Simulation summary

At the r²SCAN+SOC level, Hf₅In in No. 123 shows a formation enthalpy of 0.0 eV atom⁻¹. According to DFT (PBEsol), InGaNAs in No. 26 has a formation enthalpy of -0.2 eV atom⁻¹.